GLLB-SC predicts that CdPbTe2 (P3m1) has a calculated bandgap energy of 1.08 eV. HSE06 predicts that ZrSc2N3 (Immm) (-0.5% uniaxial deformation along [010]) (remark: without LO-TO splitting) has a highest optical phonon frequency at Γ of 562 cm^-1. BEEF-vdW gives NbScCa2O6 (Fm-3m) (remark: doubtful) a hole effective mass mh* harmonically averaged over directions of 1.370 m_e. PBEsol gives TiSi3C4 (P-4m2) a Debye temperature from elastic constants of 788.0 K. PET-OMat-S (machine-learned potential) predicts that Ni7Ge (Fm-3m) ((001) biaxial strain, ε = +2.4%) has a V/N of 11.2 A^3/atom. vdW-DF-C09 predicts that ScGaAlN3 (P3m1) (+1.5% biaxial strain in the (0001) plane, other dimensions held) has a calculated bandgap energy of 1.38 eV. r2SCAN+D3(BJ) predicts that Zr3STe3Se2 (P1) (remark: without LO-TO splitting) has a highest optical phonon frequency at Γ of 288 cm^-1. DD-PBE0 predicts that LaAuO2 (R-3m) has a calculated bandgap energy of 4.12 eV.